Simulation summary

formula & case & method & remark & result \\
\hline
bare RuAl(110) & surface Ru atom (bonded to H, 6 Al and 4 Ru, and to C of the adsorbate; 0.1 Å above the adsorbate-free surface's top heavy atom) beside intact adsorbed HCHO, coverage 1.00 per nm² & r²SCAN ΔSCF on r²SCAN+rVV10 geometries & its lab check passed, but had no case like this; its calibration, in a metal, may not carry over & Fermi-referenced Ru 3d5/2 XPS binding energy calibrated to a single measured peak 278.88 eV \\
uncovered (0001) face of ruthenium & surface Ru atom (bonded to 9 Ru, and to Mo of the adsorbate; level with the adsorbate-free surface's top heavy atom; one of 2 alike) beside the adsorbed product of the step MoO2Cl* → MoO2* + Cl* (earlier: MoO2Cl2 dissociates at its bond to Cl), surface concentration Γ = 0.99 nm⁻² & PBEsol ΔSCF on r²SCAN+rVV10 geometries & its lab check passed, but had no case like this; the product may have lower forms & Fermi-referenced Ru 3d5/2 XPS binding energy calibrated to a single measured peak 279.63 eV; XPS chemical shift of Ru 3d5/2 from the substrate component -0.36 eV \\
bare NiSi(010), in the setting Pnma, whose b is the shortest axis & Ru atom (in O3Ru; bonded to 3 O, and to 3 Si and 2 Ni of the surface) of reacted RuO4 (split into O3Ru (on Ni and Si) and O (on Si)), coverage 0.89 per nm² & RPBE ΔSCF on r²SCAN+rVV10 geometries & its lab check passed, but had no case like this; the thin slab distorts; the surface is metastable, as it has a lower form; its calibration, in a metal, may not carry over; other products may be lower; less sure for a transition metal in a compound & Fermi-referenced Ru 3d5/2 XPS binding energy calibrated to a single measured peak 280.12 eV \\
uncovered (110) face of tantalum & Ru atom (in C8H10O2Ru; bonded to 6 C, and to Ta of the surface) of the adsorbed product of the step Ru(dmbd)(CO)3 → Ru(dmbd)(CO)2* + CO* (dmbd = 2,3-dimethylbutadiene), surface concentration Γ = 0.81 nm⁻² & RPBE ΔSCF on r²SCAN+rVV10 geometries & its lab check passed, but had no case like this; its calibration, in a metal, may not carry over; the product may have lower forms; less sure for a transition metal in a compound & Fermi-referenced Ru 3d5/2 XPS binding energy calibrated to a single measured peak 280.22 eV \\